Cs2SiS3 (C2/m, #12), neutral S-on-Si antisite, 36-atom cell, from the pure elements
functional: r²SCAN
E_f: 4.08 eV

(10-10)-oriented SnHgS2 surface (P-3m1, #164), 12.6 Å film
functional: HSEsol
calculated electronic band gap: 0.56 eV

NaPSe3 (P-1), (100) surface, 17.6 Å film
functional: GGA-PBEsol
E_surf: 0.14 J m-2

(100)-oriented Ni7Zn3 surface (C2/m, #12), 12.4 Å film
functional: HSE12s
remark: doubtful: the run may have ended in a false, metastable or unconverged electronic or spin state
net magnetic moment μ: 0.64 μB per atom